Calculated properties

trigonal Ge2W2Mo3N4Te6S2 (P3) by MPB, on r2SCAN with the gap of HSE06 → least pitch of two waveguides at 1550 nm 938 nm
trigonal TiSi3C4 (P3m1) by HSE06 hybrid DFT → volume 10.9 Å³/atom
monoclinic CsNbO2F2 (Pc) by r2SCAN meta-GGA → energy of formation -3.12 eV/atom
monoclinic CdInGeSb3 (P21) by r2SCANh → calculated least direct gap 1.12 eV, calculated band gap with spin-orbit coupling 1.06 eV, density 5.45 g/cm³, energy above competing phases 78 meV/atom
orthorhombic scandium aluminum nitride (ScAl3N4) (Amm2) by r2SCAN meta-GGA → electronic permittivity 4.92, lowest optical vibration at Γ 182 cm⁻¹, highest vibration at Γ, with the longitudinal shift 852 cm⁻¹, mean frequency of the polar vibrations 604 cm⁻¹
Sc2AlC MAX phase by r2SCAN meta-GGA → density 3.04 g/cm³, energy above competing phases 141 meV/atom, cohesive energy 5.34 eV/atom, states at Fermi level 0.43 per eV per atom
NaInSeS (R3m) by r2SCAN+rVV10 → volume 22.1 Å³/atom
hexagonal nickel germanide (Ni5Ge3) (P63/mcm) by r2SCAN meta-GGA → bulk modulus 146 GPa